Computed values

Task: estimate the HSE06 result for a Si dangling bond (backed by two Si and one Ge, a model of the Pb1 centre) near the interface of SiO<sub>2</sub>/Si<sub>0.5</sub>Ge<sub>0.5</sub>(001) strained to Si (1.0 Å into the Si0.5Ge0.5 from interface 1, total charge 0, reaction: Si-H → H in one of that atom's back bonds) (remark: one path at one site in one model; this method missed its lab check).
Answer: forward barrier height 1.92 eV

Q: What does r²SCAN give for a Si DB with three O nearest neighbours near the Si(001)/SiO<sub>2</sub> interface (model #4) (3.8 Å into the amorphous SiO2 from interface 1, total charge +1, reaction: Si-H + H on an anion → bare Si + H2) (remark: one path at one site in one model; the bonds that change differ from those named; the reactants have a lower arrangement; the same calculation in HSE06 missed its lab check)?
A: The forward barrier height is 0.45 eV and the reaction energy is -0.32 eV.

Q: What does HISS give for a C dangling bond (backed by three Si) near the interface of SiO2 on the polar faces of 4H-SiC (0.8 Å into the 4H-SiC from interface 2, the C face, (000-1), of 4H-SiC against SiO2, total charge 0, reaction: C• + H2S → C-SH + H) (remark: one path at one site in one model; the bonds that change differ from those named; not checked against measurements)?
A: The forward barrier height is 2.34 eV.